1. Ti2CCl2 MXene: r2SCAN+D3(BJ) lowest optical phonon at the zone centre (negative if imaginary) 147.7 cm⁻¹